DFT results

Compound & Space group & System & Method & Remark & Result \\
\hline
interstitial H$_{2}$ in amorphous In-Zn-O (In:Zn = 2:1) & - & mean over sites beside voids & DD-PBE0 & a learned potential made the glass; not checked against measurements; only 4 of 8 sites gave a value & lowest single-hop barrier (charge 0, from one H on metal and a hydroxyl to H2) 0.70 eV; lowest single-hop barrier (charge 0, from H2 to one H on metal and a hydroxyl) 0.53 eV; lowest single-hop barrier (charge 0, H2 moves to another place) 0.87 eV \\
Si-Br bond cleavage in SiH(SiH$_{3}$)$_{2}$-Br (cluster model of halogen-etched Si) by aqueous OH⁻ & - & 3 further explicit waters, etchant at 1 mol/L, direct path with no adduct & LC-ωPBE-D3(BJ)/SMD//B3LYP-D4 & this method missed its lab check; rough, as its top isn't a saddle & Gibbs energy barrier at 25 °C (largest rise from the reactants or any minimum reached first) 37.5 kJ/mol; log10 of the Eyring rate per bond in s⁻¹ (25 °C, 1 mol/L of etchant) 6.2 \\
elementary step AlCl* → Al* + Cl* on Al/Sc-terminated Al$_{3}$Sc(111) & - & - & harmonic transition-state theory on optB88-vdW//rev-vdW-DF2 & the same calculation in rev-vdW-DF2 missed its lab check on barriers & log10 of the forward rate constant in s⁻¹ (200 °C) 10.5; log10 of the forward rate constant in s⁻¹ (300 °C) 10.8; log10 of the forward rate constant in s⁻¹ (400 °C) 11.1; log10 of the backward rate constant in s⁻¹ (300 °C, per site at unit coverages) 10.3; log10 of the reaction probability per collision from the gas (300 °C) 0.0 \\
tantalum(V) nitride & #63 & copper atom occupying a tantalum lattice site, on the 8f site with 6 N neighbours at a mean 2.09 Å & r2SCAN with HSE06 band edges & this method missed its lab check on levels & zero phonon line (hole capture at charge +1) 1.16 eV; relaxation energy (hole capture at charge +1) 0.46 eV; mean phonon energy (hole capture at charge +1) 97 meV; lower bound on the Huang Rhys factor (hole capture at charge +1) 4.7; classical barrier to nonradiative capture (hole capture at charge +1) 0.26 eV; emission width at 300 K (hole capture at charge +1) 0.51 eV \\
gas-phase dissociative electron attachment e⁻ + dmamp → CH2NMe2⁻ + Me2CO & - & parent molecule: 1-dimethylamino-2-methyl-2-propoxyl radical & CCSD(T)//ωB97X-D3(BJ) & not checked against measurements & thermochemical threshold energy at 0 K -0.06 eV \\
the gas-phase reaction Lu(OEt)3 → LuH(OEt)2 + MeCHO & - & - & CCSD(T)//PBE0-D3(BJ) & not checked against measurements & reaction enthalpy at 298 K 231.0 kJ/mol \\
reaction Ru(CH2CHCHCH2)(PhEt)* → Ru(PhEt)* + CH2CHCHCH2* on Ru(0001) precovered with 10.1 H per nm² & - & 1.59 nm² cell, PhEt: ethylbenzene & harmonic transition-state theory on optB88-vdW//rev-vdW-DF2 & the same calculation in rev-vdW-DF2 missed its lab check on clean surfaces' barriers; the barrier may be far too high, as the path may not begin at the reactant's lowest pose; the search may have missed a lower arrangement of the layer; the saddle is mainly another motion than the bond's breaking; may be too fast, as any rise to the separated fragments isn't counted & log10 of the forward rate constant in s⁻¹ (200 °C) -1.9; log10 of the forward rate constant in s⁻¹ (300 °C) 1.0; log10 of the forward rate constant in s⁻¹ (400 °C) 3.0; log10 of the reaction probability per collision from the gas (300 °C, if the layer doesn't block it) 0.0 \\
beta-Si3N4 & P63/m & Sn on Si's site, charge -1, spin 1/2, about Cs symmetry, nucleus: N with 3 Si at 1.74 to 1.77 Å, 3.03 Å from the atom with the most spin & DFT-HSE06 & this charge is never the stable one & isotropic ¹⁴N hyperfine coupling a 3.65 MHz; axial ¹⁴N hyperfine coupling b (A∥ = a + 2b) 1.16 MHz; quadrupole coupling eQVzz/h of ¹⁴N -2.48 MHz; field-gradient asymmetry η 0.25; net spin on the atom (in its Voronoi cell) 0.046 electrons; net s spin on the atom (in its PAW sphere) 0.001 electrons \\
a-InGaZnO (In:Ga:Zn = 2:1:1) & - & O atom (neighbours Zn at 1.90 Å (which has 4 O), Zn at 1.96 Å (4 O), Zn at 1.97 Å (3 O), In at 2.19 Å (6 O); H at 2.14 Å; 2.02 Å from the defect) at an O vacancy holding one H (charge -1; as H on metal; the missing O was bonded to 1 Ga and 2 Zn; nearest metals Zn at 1.6 Å, Ga at 1.6 Å, Zn at 2.2 Å, Zn at 2.6 Å and In at 3.3 Å) & DFT-r2SCAN & not checked against measurements; a learned potential made the glass; the structure isn't a minimum in HSE06; it may ionize in a larger cell; metals trap two of the electrons, and in HSE06 such forms are almost never as stable as charge +1; without the cell's charged background, about 0.2 eV higher per unit of positive charge; with the core hole its sign may differ & initial-state O 1s binding-energy shift (relative to its element's mean in the defect-free film) -0.42 eV; initial-state O 1s binding-energy shift (relative to the same atom without the defect) -0.47 eV \\
a-InGaZnO$_{4}$ at a low density of 5.24 g/cm³ & - & Zn atom (bonded to 5 O; 2.49 Å from the defect) at interstitial H (charge +1; as a hydroxyl; nearest metals Ga at 2.4 Å, Zn at 2.5 Å, In at 2.9 Å, Zn at 2.9 Å and Zn at 3.0 Å) & DFT-r2SCAN & not checked against measurements; a learned potential made the glass; includes a lasting rearrangement of the glass; without the cell's charged background, about 0.2 eV higher per unit of positive charge; with the core hole its sign may differ & initial-state Zn 1s binding-energy shift (relative to its element's mean in the defect-free film) 0.48 eV; initial-state Zn 1s binding-energy shift (relative to the same atom without the defect) 0.10 eV \\
the reaction CH3C(CH2)CH3* → CH3C(CH)CH3* + H* on Al-terminated Al3Ti(110) & - & - & rev-vdW-DF2 & the surface itself rearranges & C-H distance in the transition state (breaking bond) 1.56 Å; magnitude of the transition state's imaginary frequency (rigid slab) 892 cm-1; net Bader charge on the adsorbate in the transition state -1.96 e; zero-point correction to the forward barrier -0.21 eV \\
gas-phase dissociative ionization e⁻ + YMeCl2 → YMeCl⁺ + Cl + 2 e⁻ & - & - & CCSD(T)//ωB97X-D3(BJ) & not checked against measurements & thermochemical threshold energy at 0 K 11.56 eV \\
[AuCl$_{3}$(H$_{2}$O)](aq) & - & square planar, singlet & B3LYP-D4/C-PCM with no outer waters & - & highest harmonic wavenumber 3734 cm-1 \\
amorphous In-Ga-Zn oxide (In:Ga:Zn = 2:1:3) & - & Zn atom (bonded to 5 O; 2.73 Å from the defect) at interstitial H (charge -1; as H on metal; nearest metals In at 1.7 Å, Ga at 2.6 Å, Zn at 2.7 Å, Ga at 2.8 Å and Zn at 3.1 Å) & HSE06 on r2SCAN geometries & such values missed their lab check; a learned potential made the glass; usually not the lowest form at this charge; includes a lasting rearrangement of the glass & quadrupole coupling C_Q of ⁶⁷Zn 25.3 MHz \\
a-InZnO (In:Zn = 1:1) & - & O atom (bonded to 2 In and 2 Zn; 2.93 Å from the defect) at interstitial H (charge -1; as H on metal; nearest metals Zn at 1.7 Å, Zn at 1.8 Å, In at 2.8 Å, Zn at 2.9 Å and Zn at 3.1 Å) & LAK on r2SCAN geometries & such values missed their lab check; a learned potential made the glass; usually not the lowest form at this charge & quadrupole coupling C_Q of ¹⁷O -1.93 MHz \\
initially unpassivated InP(110) with hydrogen adsorbed to an areal density of 4.1 atoms/nm² & - & 1.47 nm² cell & r2SCAN+rVV10 & - & number of broken back bonds in the cell 0.0 \\
Al_In near the a-Al$_{2}$O$_{3}$/a-In$_{3}$GaZn$_{2}$O$_{8}$ interface & - & 0.1 Å into the amorphous Al2O3 from interface 1 & TASK & one site in one model; one charge is only metastable; the glass itself may hold the carrier; the same calculation in HSE06 missed its lab check & transition level above valence band of amorphous In3GaZn2O8 (+2/+1) -0.20 eV; transition level above valence band of amorphous In3GaZn2O8 (+2/0) -0.23 eV; transition level above valence band of amorphous In3GaZn2O8 (+1/0) -0.26 eV \\
Nb2InC MAX phase & P63/mmc & r2SCAN structure & HSE06 + Boltzmann transport with a constant mean free path & the same calculation in r2SCAN missed its lab check & ordinary weak-field Hall coefficient at 295 K (negative if electron-like) (field along a) -1.44 ×10⁻¹⁰ m³/C; ordinary weak-field Hall coefficient at 295 K (negative if electron-like) (field along c) -0.101 ×10⁻¹⁰ m³/C; ordinary weak-field Hall coefficient at 295 K (negative if electron-like) (averaged over directions) -0.991 ×10⁻¹⁰ m³/C \\
reaction Rh(cod)(Cp)* + O* → Rh(cyclo[CCHCHCHCH])(cod)* + OH* on Rh(111) & - & cod: 1,5-cyclooctadiene & harmonic transition-state theory on r2SCAN+rVV10//rev-vdW-DF2 & the same calculation in rev-vdW-DF2 missed its lab check on barriers; the slab's lower magnetic state isn't used & log10 of the forward rate constant in s⁻¹ (200 °C, per site at unit coverages) 1.4; log10 of the forward rate constant in s⁻¹ (300 °C, per site at unit coverages) 3.5; log10 of the forward rate constant in s⁻¹ (400 °C, per site at unit coverages) 4.9; log10 of the backward rate constant in s⁻¹ (300 °C, per site at unit coverages) -12.5 \\
aqueous cleavage of the Si-H bond of Si-H at a corner of a ten-atom cage cut from silicon and capped with H, as on a (111) face (a cluster model of silicon) by OH⁻ & - & 3 further explicit waters, etchant at 1 mol/L, associative path & LC-ωPBE-D3(BJ)/SMD//B3LYP-D4 & this method missed its lab check & Gibbs energy of the reactant complex relative to the separated reactants (25 °C) 30.6 kJ/mol; Gibbs energy of the first transition state relative to the separated reactants (Si-O forms, 25 °C) 68.9 kJ/mol; Gibbs energy of the intermediate relative to the separated reactants (adduct, 25 °C) 48.7 kJ/mol; Gibbs energy of the second transition state relative to the separated reactants (Si-H breaks and 2 H transfers, 25 °C) 107.8 kJ/mol; Gibbs energy of the product complex relative to the separated reactants (25 °C) -49.5 kJ/mol \\
organosilicate glass (SiCOH) with one methyl group to each Si (modelled as Si22C22O33H66) & - & reaction Si-O + HF → Si-F + H-O of one molecule with one Si-O bond, at the bond with the lowest transition state found & r2SCAN on r2SCAN+rVV10 geometries & barely checked against measurements; the glass is a bond-switching model; probably about 0.2 eV too low, to judge by coupled cluster on molecules; a higher saddle may lie on the way & activation barrier (from the molecule's lowest state beside the bond) 1.12 eV \\
reactant complex of the gas-phase reaction Al(CH3CH(CH3)O)(CH3)2 + HOSiH2OSiH2OH → Al(OSiH2OSiH2OH)(CH3CH(CH3)O)(CH3) + CH4 & - & singlet; second reactant: a molecular model of a pair of neighbouring silanols; surface modeled: silica & ωB97X-D3(BJ) & - & Al-C distance (bond that the reaction breaks) 1.96 Å; Al-C Mayer bond order (bond that the reaction breaks) 1.09; H-O distance (bond that the reaction breaks) 0.98 Å; H-O Mayer bond order (bond that the reaction breaks) 0.89; Al-O distance (bond that the reaction forms) 1.87 Å; Al-O Mayer bond order (bond that the reaction forms) 0.58 \\
reaction Ti(CH3)2Cp2(g) + 4 SiHCl3(g) + 4 H2(g) → TiSi2(s) + 2 SiCl4(g) + 6 C2H4(g) + 4 HCl(g) & - & - & ωB97M(2) with measured sublimation enthalpies and rev-vdW-DF2's formation energy of the solid & the same calculation in ωB97M-V missed its lab check & reaction enthalpy at 298 K 3.96 eV \\
gas-phase reaction GeH$_{3}$Br⁻ → GeH$_{2}$Br⁻ + H & - & - & ωB97M-V//ωB97X-D3(BJ) & not checked against measurements & dissociation energy at 0 K 1.43 eV \\
Si at the Cu/β-Si$_{3}$N$_{4}$ coincidence phase boundary, (111) plane of Cu against (0001) plane of β-Si$_{3}$N$_{4}$ & - & one solute atom per 0.50 nm², matched at 9:1 surface cells, rotated by 0°, Si3N4 strained by -0.3% and -0.3% & DFT-PBEsol & the same calculation in r2SCAN missed its lab check; an idealized interface, with no sites tried inside the Si3N4; the conductor would break within itself first; the fracture surfaces are metastable; includes a transfer of charge that parted faces wouldn't have & Rice-Wang change in the work of separation per solute atom (negative if embrittling) (solute on the Si3N4 fracture surface) 0.45 eV \\
gaseous InClI2⁻ & - & doublet, anion of: chlorodiiodoindium & ωB97X-D3(BJ) & - & zero-point energy 0.052 eV \\
polar orthorhombic (Pca21) Hf$_{0.5}$Zr$_{0.5}$O$_{2}$ with Sc on 6.25% of the cation sites and compensating vacancies on 1.56% of the O sites & - & (001) film at +2% biaxial strain, one quasi-random Hf15Zr15Sc2O63 cell, uniform polarization reversal with oxygen crossing the cation planes, through Pbcm & DFT-PBEsol & not checked against measurements & switching barrier 153.6 meV per formula unit; energy of the reversed state relative to the start, with the dopants left in place 2.6 meV per formula unit; spontaneous polarization (half the charge switched along c) 68.9 μC/cm² \\
2H-tungsten disulfide & #194 & nickel atom occupying a tungsten lattice site & DFT-HSE06 & this method missed its lab check & highest stable charge 0.00 e \\
Mo/TiN/Mo via interface, bcc (110) on both sides, with ≈5 Å of melt-quenched TiN & - & the lowest in energy of 3 small samples, listed from the bottom up, close-packed rows parallel & RPBE & the same calculation in r2SCAN missed its lab check; a learned potential made the glass; the film has reacted with the leads & rigid work of separation (at the weakest rigid cut) 4.29 J/m²; relaxed work of separation (at the weakest rigid cut) 2.96 J/m²; rigid work of separation (between the lower Mo and the TiN) 4.76 J/m²; rigid work of separation (between the TiN and the upper Mo) 4.53 J/m² \\
bare molybdenum(110) & - & reaction OctPO3H2 → C8H18O3P* + H* (by O-H scission; OctPO3H2 = octylphosphonic acid), 1.54 nm² cell, gas at 10 Pa & transition-state theory on optB88-vdW//r2SCAN+rVV10 & r2SCAN+rVV10 missed its lab check on sticking probabilities; crowded by its periodic images & log10 of the net rate per site in s⁻¹, ignoring competing reactions (150 °C) 4.3; log10 of the net rate per site in s⁻¹, ignoring competing reactions (250 °C) 4.2; log10 of the net rate per site in s⁻¹, ignoring competing reactions (350 °C) 4.2; log10 of the net rate per site in s⁻¹, ignoring competing reactions (450 °C) 4.1 \\
gaseous Co(acac)(tfac)2 & - & from the crystal with space group P212121, 4 formula units per primitive cell & rev-vdW-DF2 & - & dipole moment 0.70 D; mean Co-O bond length 1.883 Å \\
AlSb & F-43m & slip by 1/6[11-2] on (111), in the glide set, with 10×10²⁰ free electrons per cm³ & DFT-r2SCAN & - & slip vector length 2.522 Å \\